ωB97X-D3(BJ) run on reactant complex of the gas-phase protolysis Nb((CH3)3CN)(N(CH3)2)3 + CH3OH → Nb((CH3)3CN)(N(CH3)2)2(CH3O) + HN(CH3)2, spin-zero state finished: hydrogen–nitrogen distance for the bond that the reaction forms = 2.01 angstrom, H-N Mayer bond order (bond formed by the reaction) = 0.03
ωB97X-D3(BJ) run on product complex of the gas-phase silylation Rh(Me-amd)(CO)2 + SiH4 → Rh(SiH3)(CO)2 + HMe-amd, singlet; HMe-amd: N,N'-dimethylacetamidine, Me-amd: N,N'-dimethylacetamidinate finished: hydrogen–nitrogen distance for the bond that the reaction forms = 1.02 angstrom, H-N Mayer bond order (bond formed by the reaction) = 0.93
ωB97X-D3(BJ) run on the reactant complex of the gas-phase protolysis Ir(Me-amd)(CO)2 + HCl → IrCl(CO)2 + HMe-amd, singlet; HMe-amd: N,N'-dimethylacetamidine, Me-amd: N,N'-dimethylacetamidinate finished: hydrogen–nitrogen distance for the bond that the reaction forms = 2.83 angstrom, H-N Mayer bond order (bond formed by the reaction) = 0.00
ωB97X-D3(BJ) run on first-order saddle point of the gas-phase silylation reaction Sc(N(CH3)2)3 + SiH4 -> Sc(N(CH3)2)2(SiH3) + HN(CH3)2, singlet-state reaction finished: bond-forming H···N distance = 1.43 angstrom, Mayer bond order of the forming H-N bond = 0.28